the initially bare amorphous Al$_2$O$_3$ surface after substitution of 2 Cl for each of 5.4 O atoms per nm² (surface area of 1.11 nm² per cell) was studied in r2SCAN+rVV10 (remark: a rebuilt layer, which a real surface needn't reach; one patch of a glass that a learned potential made), where its mean Bader charge before the modification, lifted surface Al bonded to 4 Cl of the added atoms equals 2.58 e and its average Bader charge after modification on lifted surface Al bonded to 4 added Cl equals 2.47 e.

Ag(111) surface was studied in DFT-PBEsol, where its work function Φ equals 4.61 eV.

A Zn atom (bonded to 4 O; to 5 O without the defect; 3.19 Å from the defect) at interstitial H (charge -1; as H on metal; nearest metals Ga at 1.6 Å, Zn at 2.0 Å, Zn at 2.1 Å, Zn at 3.2 Å and Zn at 3.3 Å) in amorphous multicomponent oxide with In, Ga and Zn cations in a mole ratio of 1:3:6 was studied in DFT-r2SCAN (remark: not checked against measurements; a learned potential made the glass; usually not the lowest form at this charge; without the cell's charged background, about 0.2 eV higher per unit of positive charge; with the core hole its sign may differ), where its initial-state chemical shift of the Zn 1s binding energy from its mean in the defect-free film equals -0.30 eV and its Zn 1s BE shift (initial state only, same atom, defective minus pristine) equals -0.48 eV.

An O atom (bonded to 1 In, 1 Ga and 1 Zn; 3.46 Å from the defect) at interstitial H (charge +1; as a hydroxyl; nearest metals Zn at 2.3 Å, Zn at 2.4 Å, Zn at 2.5 Å, In at 2.5 Å and In at 2.7 Å) in amorphous InGaZnO4 was studied in HSE06 on r2SCAN geometries (remark: such values missed their lab check; a learned potential made the glass), where its C_Q(¹⁷O) equals 4.00 MHz.